First-principles data

Formula & Theory & Remark & Energy change on exchange with a surface atom [eV] \\
\hline
isolated Mo_ad on Cu(110) (biaxial tension, ε = 3%) & r2SCAN+rVV10 & the adatom is metastable, as it's lower once it enters or rearranges the surface & -0.462 \\
single adatom of W on the Ru(0001) substrate capped with one pseudomorphic Pd layer & r2SCAN+rVV10 & functionals disagree on its spin; the added element's arrangement is assumed & -3.694 \\
single Cu adatom on Mo(110) with Si in a quarter of its top layer & r2SCAN+rVV10 & the added element's arrangement is assumed & 0.225 \\
single Ir adatom on Ir(111) with 25% of the surface-layer atoms replaced by Zn & r2SCAN+rVV10 & the added element's arrangement is assumed & -2.068 \\
a single W adatom on Ta(110) with Sn in a quarter of its top layer & r2SCAN+rVV10 & the added element's arrangement is assumed & -2.168 \\